Computed values

1. MgRhCu2 in I-4m2: DFT-r2SCAN average volume of magnesium atoms by Bader partitioning 5.1 Å³, average volume of rhodium atoms by Bader partitioning 20.2 Å³, average volume of copper atoms by Bader partitioning 13.9 Å³
2. Hg3Li5 in Cmmm: DFT-r2SCAN average Bader charge of Li 0.85 e, average Bader charge of Hg -1.42 e
3. MgRhSn3 in C2/m: DFT-r2SCAN unscreened plasma energy of the conduction electrons 3.56 eV, smallest eigenvalue of the unscreened plasma frequency tensor 3.18 eV, position of the lowest plasmon resonance 13.67 eV, Q_LSP (−ε′/ε″) at 633 nm 0.03, total solar absorptance of an opaque surface 38 %, visible light transmittance of a 10 nm film 18 %
4. Br5Cs3Cu2 in Pnma: r2SCAN + SOC bandgap (r2SCAN, SOC included) 2.74 eV
5. CaN8Na4U3 in R-3m: r2SCAN shifted to the HSE06 gap + SOC calculated absorption onset relative to the band gap 0.06 eV, E_onset (direct absorption, α = 10/μm) 3.05 eV, direct-transition absorption coefficient α(589 nm) 0.00 per μm, ideal solar cell efficiency for a 0.5 μm thick absorber with direct absorption only 16.1 %
6. CdNpTiO6 in P-31c: DFT-r2SCAN magnetic moment on the neptunium atom 1.01 μ_B, magnetic moment on the oxygen atom -0.04 μ_B
7. Al2Cu3Y in P6/mmm: DFT-r2SCAN NN Cu–Al separation 2.48 Å, NN Y–Al separation 3.04 Å
8. CrMo2Nb in F-43m: DFT-r2SCAN log-log slope of magnetic moment versus volume 6.94, inverse volume compressibility 213 GPa